| compound | symmetry | system | method | remark | result |
|---|---|---|---|---|---|
| Cu2O | Pn-3m | interstitial H, net spin 1 μB at charge 0 and 0 μB at charge -1, in a metastable form at charge 0 | HISS | this method missed its lab check | transition level above valence band (0/-1) 1.33 eV; transition level below conduction band (0/-1) 1.53 eV |
| m-zirconium dioxide | - | defect pair of a strontium dopant on a zirconium site and a nitrogen dopant on an oxygen site, in its lowest form at each charge | r2SCAN meta-GGA | not checked against measurements | transition level above valence band (+3/+2) 0.60 eV; pressure coefficient of the transition level's height above the valence band (+3/+2) 18 meV/GPa; pressure coefficient of the transition level's depth below the conduction band (+3/+2) -17 meV/GPa |
| AlN (aluminum nitride) | - | defect pair of an aluminum vacancy defect and a sulfur dopant on a nitrogen site, net spin 2 μB at charge 0 and 1 μB at charge -1, in a metastable form at charge -1 | DD-r²SCAN | - | transition level above valence band (0/-1) 2.62 eV; transition level below conduction band (0/-1) 4.02 eV |
| A-lanthana | - | scandium dopant on a lanthanum site, net spin 1 μB at charge +1 and 0 μB at charge 0 | HISS | the host itself traps this carrier about as well; this method missed its lab check | transition level above valence band (+1/0) 1.12 eV; transition level below conduction band (+1/0) 4.78 eV |
| hexagonal molybdenum ditelluride | - | platinum dopant on a molybdenum site | DD-RSH-CAM | spin-orbit coupling matters here, and is left out; less sure for a partly filled d or f shell | transition level above valence band (+1/0) 0.15 eV; transition level below conduction band (+1/0) 0.99 eV; transition level above valence band (0/-1) 0.75 eV; transition level below conduction band (0/-1) 0.39 eV |
| rutile SnO2 | P42/mnm | N on O's site, net spin 1 μB at charge +4 and 2 μB at charge +3, in a metastable form at charge +4 | DD-r²SCAN | it has rearranged away from the named sites; the same atoms are lower as another defect; one charge is never the lowest (negative U); an unsure charge correction | transition level above valence band (+4/+3) 1.22 eV; transition level below conduction band (+4/+3) 2.76 eV |
| β-gallium(III) oxide | C2/m, monoclinic | defect pair of hydrogen in an interstitial position and an iron dopant on a gallium site, on the Ga site with 6 O neighbours at a mean 2.00 Å, net spin 4 μB at charge +2 and 5 μB at charge +1 | HISS | the pair isn't bound at some charges; this method missed its lab check | transition level above valence band (+2/+1) 0.45 eV; transition level below conduction band (+2/+1) 4.94 eV |
| OH on Se's site in free-standing monolayer SnSe (puckered) | - | - | rev-vdW-DF2 | such values missed their lab check | transition level above valence band (+1/-1) 0.73 eV; transition level below conduction band (+1/-1) 0.28 eV; transition level relative to the vacuum level (+1/-1) -3.80 eV |
| orthorhombic antimony triselenide | Pnma, orthorhombic | arsenic dopant on a selenium site, on the 4c site with 5 Sb neighbours at a mean 3.00 Å | DD-RSH-CAM | an unsure finite-size correction; this method missed its lab check | transition level above valence band (+5/-1) 0.44 eV; transition level below conduction band (+5/-1) 0.94 eV |
| ferroelectric lithium tantalate | - | silver in an interstitial position | r²SCAN with HSE06 band edges + a polaron self-interaction correction | a lower state may be missing; less sure for a partly filled d or f shell; the host's gap is unsure; the guest may have taken a host atom's site | transition level above valence band (+1/0) 5.07 eV; transition level below conduction band (+1/0) 0.37 eV |
| Ni atom inserted into amorphous In2O3 | - | mean over cells' lowest sites | HSE06 on r²SCAN geometries | not checked against measurements; a learned potential made the glass; charge or spin leaves the guest in some cells; an electronic state is unsure; this method may prefer other sites; a charge between them is left out, as it didn't stay on the guest; inside a band | transition level above valence band (+2/-1) 2.32 eV |
| an extra Mo atom in amorphous sp²-bonded BN | - | mean over cells' lowest sites | PBEsol on r²SCAN geometries | not checked against measurements; the glass is a bond-switching model; this method may prefer other sites | transition level above valence band (+2/+1) 0.35 eV |